Formula	System	Theory	Remark	Result
H-covered Al$_{0.25}$Ga$_{0.75}$N(000-1) surface	reaction Mg(C5H5)2(g) + H* → MgC5H5* + C5H6(g) (exchange with a surface group; the molecule's C atom bonds to the surface group's H atom, and the rest of the molecule stays on the surface) at a surface N atom, H on three top atoms in four, 1.04 nm² cell	r2SCAN+rVV10	one random arrangement of the alloy	change in the pre-reaction adsorption energy on including ZPE 0.01 eV; change in zero-point energy from the separated reactants to the separated products -0.05 eV
amorphous In-Ga-Zn oxide (In:Ga:Zn = 1:4:1)	O atom (bonded to 1 In and 2 Ga; 3.32 Å from the defect) at an O vacancy (charge +2; the missing O was bonded to 3 Ga; nearest metals Ga at 1.8 Å, Ga at 2.1 Å, Ga at 2.3 Å, In at 2.8 Å and Ga at 3.3 Å)	HSE06 on r2SCAN geometries	such values missed their lab check; a learned potential made the glass; includes a lasting rearrangement of the glass	¹⁷O quadrupole coupling constant (C_Q) 5.54 MHz